First-principles data

a single Cu adatom at a close-packed step, with Sb in every second site of its edge, of Cu(100) was studied in PBEsol (remark: the same calculation in r2SCAN+rVV10 missed its lab check on barriers; the adatom is metastable, as it's lower once it enters or rearranges the surface; it may sink or react before it hops; the added element's arrangement is assumed), where its hop barrier on the terrace at the top of the step equals 0.623 eV, its barrier to adatom hopping along the ascending step edge, on the lower terrace side equals 0.432 eV, its step-edge crossing barrier for a downward hop, referenced to the adatom at the upper edge equals 0.909 eV, its saddle-point energy for hopping down the step relative to the terrace-diffusion saddle point equals 0.566 eV, its activation energy for step descent via the exchange mechanism, starting at the upper edge equals 0.115 eV and its ΔEES for the exchange mechanism, ETS(descent) − ETS(terrace) equals -0.228 eV.
a lone Cu adatom on stepped Ru(0001) at the B step (triangular microfacet) was studied in PBEsol (remark: the same calculation in r2SCAN+rVV10 missed its lab check on barriers), where its hop barrier on the terrace at the top of the step equals 0.133 eV, its barrier to adatom hopping along the ascending step edge, on the lower terrace side equals 0.502 eV, its step-edge crossing barrier for a downward hop, referenced to the adatom at the upper edge equals 0.589 eV, its saddle-point energy for hopping down the step relative to the terrace-diffusion saddle point equals 0.531 eV, its activation energy for step descent via the exchange mechanism, starting at the upper edge equals 1.196 eV and its ΔEES for the exchange mechanism, ETS(descent) − ETS(terrace) equals 1.139 eV.
Within RPBE, a single Ir adatom at a B step (with a triangular microfacet) of Rh(111) (remark: the same calculation in r2SCAN+rVV10 missed its lab check on barriers; the adatom is metastable, as it's lower once it enters or rearranges the surface) is found to have a hop barrier on the terrace at the top of the step of 0.247 eV, a barrier to adatom hopping along the ascending step edge, on the lower terrace side of 0.736 eV, a step-edge crossing barrier for a downward hop, referenced to the adatom at the upper edge of 0.453 eV, a saddle-point energy for hopping down the step relative to the terrace-diffusion saddle point of 0.233 eV, an activation energy for step descent via the exchange mechanism, starting at the upper edge of 0.106 eV and a ΔEES for the exchange mechanism, ETS(descent) − ETS(terrace) of -0.114 eV.